Calculated properties

Q: What does r2SCAN give for Fe₂Zn (space group #141)?
A: The ωp is 4.71 eV, the vF,rms is 5.03 ×10⁵ m/s, the product of electrical resistivity ρ and carrier mean free path λ is 13.4 ×10⁻¹⁶ Ω m², the plasma frequency along the direction where it is lowest is 4.18 eV, the maximum plasma frequency is 4.95 eV and the product of resistivity and electron mean free path along the most favourable axis is 12.5 ×10⁻¹⁶ Ω m².

Task: estimate the r2SCAN result for K₂Zn(SO₄)₂·6H₂O Tutton salt.
Answer: effective mass of electrons 0.53 m0

Task: estimate the r2SCAN result for Sc₄IrAu₂Zn (space group #166).
Answer: number of electrons in occupied 3d states per Zn atom 9.9 and normalized first moment of the occupied Zn 3d projected density of states about EF -7.34 eV

Task: estimate the r2SCAN result for LaY2Sn (space group Cmcm).
Answer: number of electrons in occupied 5d states per La atom 2.0, normalized first moment of the occupied La 5d projected density of states about EF -1.41 eV, number of electrons in occupied 4f states per La atom 0.1, normalized first moment of the occupied La 4f projected density of states about EF -1.17 eV, number of electrons in occupied 4d states per Y atom 2.0 and normalized first moment of the occupied Y 4d projected density of states about EF -1.16 eV

Task: estimate the r2SCAN result for V₂WFe (space group #51).
Answer: ωp 4.75 eV, vF,rms 4.13 ×10⁵ m/s, product of electrical resistivity ρ and carrier mean free path λ 10.2 ×10⁻¹⁶ Ω m², plasma frequency along the direction where it is lowest 4.41 eV, maximum plasma frequency 4.93 eV and product of resistivity and electron mean free path along the most favourable axis 9.31 ×10⁻¹⁶ Ω m²

Q: What does r2SCAN give for Y₄SnC₂S (space group #187)?
A: The normalized first moment of the occupied C 2p projected density of states about EF is -1.55 eV, the number of electrons in occupied 3p states per S atom is 4.8 and the normalized first moment of the occupied S 3p projected density of states about EF is -3.95 eV.

Q: What does r2SCAN give for Mg₄Cu₃ (space group #139)?
A: The mean Mg Bader volume is 9.3 Å^3 and the mean Cu Bader volume is 26.3 Å^3.

Q: What does r2SCAN give for LaZn₂Al₆ (space group #123)?
A: The mean atomic volume is 18 Å³ per atom.